{"compound": "(0001) surface of β-Si3N4 bearing 6.0 NH2 and 6.0 NH per square nanometer", "system": "band of the antisymmetric Si-C stretch of CH3 bonded to Si (mixed with the rock of CH3 bonded to Si; skeletal bend at Si bonded to two C and two N; the higher in wavenumber of 2 such; one mode per cell) at the reacting site after the step N-H* + SiMe3(NMe2) → N-SiMe2(NMe2)* + CH4, supercell cross-section 1.5 nm²", "method": "rev-vdW-DF2", "remark": "the product may have lower forms", "average interatomic distance in the bonds that stretch [angstrom]": 1.882}
{"compound": "reaction Ir(C2H4)2(Cp)* → Ir(C2H4)(Cp)* + C2H4* on Ir(211) precovered with 7.7 NH per nm²", "system": "cell cross-section 1.82 nm^2", "method": "harmonic transition-state theory on r²SCAN+rVV10//rev-vdW-DF2", "remark": "the same calculation in rev-vdW-DF2 missed its lab check on clean surfaces' barriers; an adsorbate's ring lies on the surface, and has nearly left its metal; the barrier may be too high, as the path starts above the reactants' lowest state; DFT didn't follow the whole path; may be too fast, as any rise to the separated fragments isn't counted", "log10 k_fwd (s⁻¹) at 200 °C": 5.2, "log10 k_fwd (s⁻¹) at 300 °C": 6.5, "log10 k_fwd (s⁻¹) at 400 °C": 7.5}
{"compound": "the reaction Rh(cyclo[CCH2CH2CHCHCH2CH2CH])* → Rh* + cyclo[CCH2CH2CHCHCH2CH2CH]* on Rh(211) precovered with 15.0 O per nm²", "system": "1.07 nm² cell", "method": "harmonic transition-state theory on RPBE//rev-vdW-DF2", "remark": "the surface itself rearranges; the search may have missed a lower arrangement of the layer; a lower path may have been missed; only an estimate, as no saddle converged", "log10 k_fwd (s⁻¹) at 200 °C": -3.6, "log10 k_fwd (s⁻¹) at 300 °C": -0.6, "log10 k_fwd (s⁻¹) at 400 °C": 1.5}
{"compound": "amorphous Al2O3 between TiN(001) electrodes", "system": "added O atom (bonded to 2 Al at 1.86 to 1.91 Å and 1 Ti at 1.97 Å; 1.9 Å into the amorphous Al2O3 from the electrode's outer plane) at interstitial O (1.9 Å into the amorphous Al2O3 from the electrode's outer plane) in a stack", "method": "PBEsol ΔSCF on r²SCAN geometries", "remark": "atoms' shifts narrowly missed their lab check; one small model of the interface; the stack has a lower, rebuilt form; includes a wider rearrangement of the stack; the oxide's binding energies are probably too high", "O 1s BE (vs. EF, calibrated to one measured line) [eV]": 530.60}
{"compound": "β-Ga2O3", "space_group": "C2/m", "system": "Br on O's site, threefold (two octahedral Ga neighbors) O site, charge +1, no free-carrier scattering, 1e20 defects/cm³", "method": "r²SCAN + T-matrix and Boltzmann transport", "remark": "this method missed its lab check on dopants that give free carriers; the longest shear waves are probably too slow", "average inverse relaxation time for phonon-defect scattering at 1 THz (mass term only) [ns⁻¹]": 0.070}
{"compound": "amorphous indium-gallium oxide (1:5 In:Ga)", "system": "O atom (bonded to 1 In and 2 Ga at 1.81 to 2.57 Å), pristine, quenched model 3", "method": "HSE06 on r²SCAN geometries", "remark": "such values missed their lab check; a learned potential made the glass; the sign means little, as η is near 1", "electric quadrupole coupling constant C_Q of the O-17 nucleus [MHz]": 4.92}
{"compound": "cubic TiC", "space_group": "Fm-3m, cubic", "system": "Fe in an interstitial position", "method": "r2SCAN", "Bader charge on Fe [e]": 0.46, "Fe magnetic moment [μ_B]": 1.69, "relaxation volume ΔV_rel [Å^3]": 18.2, "closest Fe-C contact [angstrom]": 1.88, "closest Fe-Ti contact [angstrom]": 2.21}
{"compound": "atomic H adsorbed on Al-terminated RuAl(100) precovered with 13.6 H per nm²", "system": "1.61 nm² cell", "method": "rev-vdW-DF2", "remark": "this method missed its lab check on clean surfaces", "E_form (ref. H2(g)) [eV]": -0.25}
{"compound": "amorphous gallium-zinc oxide (1:1 Ga:Zn)", "system": "O atom (bonded to 3 Ga; 2.60 Å from the defect) at an O vacancy (charge +2; the missing O was bonded to 2 Ga and 1 Zn; nearest metals Zn at 2.1 Å, Ga at 2.1 Å, Ga at 2.5 Å, Ga at 3.1 Å and Ga at 3.7 Å)", "method": "HSE06 on r²SCAN geometries", "remark": "such values missed their lab check; a learned potential made the glass; includes a lasting rearrangement of the glass", "electric quadrupole coupling constant C_Q of the O-17 nucleus [MHz]": 5.67}
{"compound": "cerium-doped zinc blende Zn0.67Mg0.33O, 4.17% of cation sites, with vacancy compensation on 4.17% of cation sites", "system": "σ = 0, single SQS configuration, Zn28Mg16Ce2O48", "method": "HSE06 on r²SCAN+rVV10 geometries", "remark": "not checked against measurements", "valence band offset relative to the wurtzite phase (anion-aligned) [eV]": 0.27, "CBM offset from the wurtzite phase with alignment at the anions [eV]": -0.46}
{"compound": "amorphous indium-zinc oxide (1:1 In:Zn)", "system": "In atom (bonded to 6 O; 3.43 Å from the defect) at interstitial H (charge -1; as H on metal; nearest metals Zn at 1.7 Å, Zn at 1.7 Å, Zn at 2.1 Å, In at 3.4 Å and Zn at 3.5 Å)", "method": "r2SCAN", "remark": "not checked against measurements; a learned potential made the glass; usually not the lowest form at this charge; includes a lasting rearrangement of the glass; without the cell's charged background, about 0.2 eV higher per unit of positive charge; with the core hole its sign may differ", "initial-state In 1s core-level binding energy shift relative to the In average in the defect-free film [eV]": -0.19, "initial-state chemical shift of the In 1s XPS binding energy from the same atom's defect-free value [eV]": 0.22}
{"compound": "amorphous SiO2 with 4.1 OH per nm²", "system": "band of the Si-O stretch of OH bonded to Si (mixed with the motion of the slab's own bonds; the lower in wavenumber of 2 such; 2 modes per cell) at the reacting site before the step O-H* + O-HfBr3* → (O)2HfBr2* + HBr (earlier: HfBr4 binds at O-H and loses Br as HBr), 1.5 nm² cell", "method": "PBEsol", "remark": "such values missed their lab check in r2SCAN+rVV10; one small patch, and a learned potential made the glass", "intensity-weighted ⟨ν̃_harm⟩ [1/cm]": 959}